Simulation summary

According to TASK, interstitial hydrogen near the interface of SiO₂ with Si₀.₇₅Ge₀.₂₅(110) pseudomorphically strained to Si (on the a-SiO₂ side, 0.4 Å from interface 1, bonds to Si: 1 at charge +1, 1 at charge -1) (remark: one site in one model; a metastable level in HSE06; the same calculation in HSE06 missed its lab check) has a +1/0 trap level above the Si₀.₇₅Ge₀.₂₅ valence band edge of 0.67 eV.
At the TASK level, N on Si's site near the interface of pseudomorphic Si0.75Ge0.25 on Si(001) (Si₀.₇₅Ge₀.₂₅ side of interface 1, depth 3.1 Å, 4 Si first neighbours) (remark: one site in one model; one charge is only metastable; the same calculation in HSE06 missed its lab check) shows a +1/0 trap level above the Si₀.₇₅Ge₀.₂₅ valence band edge of -0.17 eV.
At the DFT (r2SCAN) level, a Ge vacancy near the interface of HfO₂/SiO₂ on Si₀.₇₅Ge₀.₂₅(001) strained in-plane to Si (distance 1.7 Å into Si₀.₇₅Ge₀.₂₅ from interface 4, (001) lower face of Si₀.₇₅Ge₀.₂₅ meeting SiO₂, site coordinated by 4 Si) (remark: one site in one model; one charge is only metastable; includes a wider rearrangement of the stack; the defect moves or rebonds away from this site; the same calculation in HSE06 missed its lab check) shows a 0/-1 trap level above the Si₀.₇₅Ge₀.₂₅ valence band edge of 0.95 eV.